At the DFT-PBEsol level, Cl at a Σ = 13 (320)[001] symmetric tilt GB in face-centred cubic Cu (one solute per 0.69 nm² of boundary area) (remark: the same calculation in r2SCAN missed its lab check) shows a min E$_{seg}$ vs. substitutional solute in bulk Cu (E$_{seg}$ < 0: segregation favored) of -0.88 eV.